Simulation summary

Calculations on the reaction ZrI2* + 2 F* → Zr vacancy + ZrF2I2(g) at a top Zr atom (originally bonded to already come out onto the surface, 6.4 Å from its site, and has 6 F) on fluorinated monoclinic ZrO2(-111), with 18.0 F per nm² (in a rebuilt form of the surface, 1.33 nm² cell) with r2SCAN+rVV10 (remark: not checked against measurements; a state may be metastable; the surface has many rebuilt forms, and lower ones may exist; the surface is metastable, as it has a lower form) yield a desorption energy of the volatile etch product of 2.44 eV.